lone Br atom on unsupported graphene having a 21.8° tilt boundary of pentagon-heptagon defects
functional: rev-vdW-DF2 on r²SCAN+rVV10 geometries
remark: r2SCAN+rVV10 missed the one such barrier measured; bonds of the sheet break open; a lower site may be missing; the atom probably desorbs more easily than it passes; partly strain, at r2SCAN+rVV10's lattice constant
permeation barrier across the sheet relative to the landing site: 10.09 eV

clean tetragonal W2N(001) with the β-Mo2N structure, ordered monolayer of the thiol C6H6S (R-SH → RS* + ½ H2, R = phenyl), surface density 3.64 molecules per nm², 2 in each cell
functional: r²SCAN+rVV10 on rev-vdW-DF2 geometries
remark: this kind of calculation missed its lab check; such changes were mostly too negative; a ring has leant over, and binds through its carbons
work function shift relative to the uncoated surface: -0.95 eV